Calculated properties

When the reaction Cl(g) → Cl(surface) on initially clean Si(111)-(2×2) adatom–rest-atom surface after adsorption of 3.9 Cl atoms per nm² (simulation cell with a 1.53 nm² cross-section parallel to the surface) is calculated with RPBE//r²SCAN+rVV10 (remark: r2SCAN+rVV10 missed its lab check on metals), the mean reaction energy (from zero up to this coverage) is -3.67 eV.
When the reaction OH(surface) + 1/2 Br2(g) → Br(surface) + 1/2 O2(g) + 1/2 H2(g) on β-Si3N4(0001) carrying OH at 6.0 per nm² and NH at 6.0 per nm², with 2.0 OH per nm² converted to Br (simulation cell with a 1.50 nm² cross-section parallel to the surface) is calculated with rev-vdW-DF2//r²SCAN+rVV10 (remark: not checked against measurements; the starting surface has a lower form), the mean reaction energy (from zero up to this coverage) is 2.29 eV.
When the reaction 1/2 N2(g) → N(surface) on N adsorbed on clean Mo(211), coverage 4.1 nm⁻² (simulation cell with a 0.97 nm² cross-section parallel to the surface) is calculated with RPBE//r²SCAN+rVV10 (remark: r2SCAN+rVV10 missed its lab check; a rebuilt layer, which a real surface needn't reach; r2SCAN+rVV10's magnetism here may be an artefact), the mean reaction energy (from zero up to this coverage) is -1.18 eV and the mean reaction energy (from 2.1 per nm² up to this coverage) is -1.25 eV.
When the reaction 1/2 H2(g) → H(surface) on H adsorbed on clean Nb(110), coverage 9.8 nm⁻² (simulation cell with a 0.92 nm² cross-section parallel to the surface) is calculated with RPBE//r²SCAN+rVV10 (remark: r2SCAN+rVV10 missed its lab check), the mean reaction energy (from zero up to this coverage) is -0.81 eV and the mean reaction energy (from 6.5 per nm² up to this coverage) is -0.76 eV.
When the reaction 1/2 Cl2(g) → Cl(surface) on initially bare 4H-SiC(11-20) after adsorption of 3.7 Cl per nm² (simulation cell with a 1.07 nm² cross-section parallel to the surface) is calculated with r²SCAN+rVV10 (remark: this method missed its lab check on metals), the mean reaction energy (from zero up to this coverage) is -2.45 eV and the mean reaction energy (from 1.9 per nm² up to this coverage) is -2.44 eV.
We ran RPBE//r²SCAN+rVV10 on the reaction H2O(g) → O(surface) + H2(g) on Ge(110) with 1 ML on-top H (one per top Ge) and 4.4 O/nm² adsorbed (simulation cell with a 1.36 nm² cross-section parallel to the surface) (remark: r2SCAN+rVV10 missed its lab check on metals) and found that its mean reaction energy (from zero up to this coverage) is -0.05 eV.
When the reaction OH(surface) + 1/2 Br2(g) → Br(surface) + 1/2 O2(g) + 1/2 H2(g) on OH-terminated MgO(111) (initial bridging hydroxyl density 13.1 nm⁻²) with 6.6 OH/nm² exchanged for Br (simulation cell with a 0.92 nm² cross-section parallel to the surface) is calculated with r²SCAN+rVV10 (remark: not checked against measurements; a rebuilt layer, which a real surface needn't reach), the mean reaction energy (from zero up to this coverage) is 2.27 eV.
When the reaction HF(g) → F(surface) + 1/2 H2(g) on initially bare Au(100), after adsorbing 11.9 F per nm² (1.34 nm² cell) is calculated with r²SCAN+rVV10 (remark: this method missed its lab check; a rebuilt layer, which a real surface needn't reach), the mean reaction energy (from zero up to this coverage) is 0.89 eV.
When the reaction 1/2 I2(g) → I(surface) on I adsorbed on clean Rh(100), coverage 7.0 nm⁻² (simulation cell with a 1.15 nm² cross-section parallel to the surface) is calculated with RPBE//r²SCAN+rVV10 (remark: r2SCAN+rVV10 missed its lab check; r2SCAN+rVV10's magnetism here may be an artefact), the mean reaction energy (from zero up to this coverage) is -1.34 eV and the mean reaction energy (from 3.5 per nm² up to this coverage) is -0.72 eV.
When the reaction 1/2 O2(g) → O(surface) on clean GaAs(110) surface after uptake of 17.7 O atoms/nm² (simulation cell with a 1.35 nm² cross-section parallel to the surface) is calculated with RPBE//r²SCAN+rVV10 (remark: r2SCAN+rVV10 missed its lab check on metals; a rebuilt layer, which a real surface needn't reach), the mean reaction energy (from zero up to this coverage) is -1.98 eV and the mean reaction energy (from 13.3 per nm² up to this coverage) is -1.69 eV.
We ran RPBE//r²SCAN+rVV10 on the reaction O(surface) + 2 HF(g) → 2 F(surface) + H2O(g) on fluorinated anatase TiO2(101), with 5.2 terminal F and 5.2 bridging F per nm², after replacing 5.2 O per nm² by 2 F each (1.16 nm² cell) (remark: not checked against measurements; a rebuilt layer, which a real surface needn't reach) and found that its mean reaction energy (from zero up to this coverage) is -0.96 eV and its mean reaction energy (from 3.4 per nm² up to this coverage) is -1.38 eV.
When the reaction O(surface) + H2S(g) → S(surface) + H2O(g) on initially bare rutile GeO2(110), after replacing 3.7 O per nm² by S (simulation cell with a 1.07 nm² cross-section parallel to the surface) is calculated with HSE06//r²SCAN+rVV10 (remark: not checked against measurements; a rebuilt layer, which a real surface needn't reach; sensitive to the slab's thickness), the mean reaction energy (from zero up to this coverage) is 0.09 eV and the mean reaction energy (from 2.8 per nm² up to this coverage) is 0.05 eV.
When the reaction HCl(g) → HCl(surface, split or whole) on OH-terminated a-Al2O3 with 1.8 HCl/nm² adsorbed (rearranged structure) (simulation cell with a 1.11 nm² cross-section parallel to the surface) is calculated with r²SCAN+rVV10 (remark: not checked against measurements; a rebuilt layer, which a real surface needn't reach; one patch of a glass that a learned potential made), the mean reaction energy (from 0.9 per nm² up to this coverage) is -1.07 eV.
We ran r²SCAN+rVV10 on the reaction HI(g) → I(surface) + 1/2 H2(g) on I adsorbed on clean Ru(10-10), coverage 4.4 nm⁻² (simulation cell with a 0.92 nm² cross-section parallel to the surface) (remark: this method missed its lab check; r2SCAN+rVV10's magnetism here may be an artefact) and found that its mean reaction energy (from zero up to this coverage) is -2.62 eV.
When the reaction O(g) → O(surface) on initially bare CoSi2(111), ending in a Si-Co-Si trilayer, after adsorbing 3.6 O per nm² (1.10 nm² cell) is calculated with RPBE//r²SCAN+rVV10 (remark: not checked against measurements; a rebuilt layer, which a real surface needn't reach), the mean reaction energy (from zero up to this coverage) is -6.01 eV.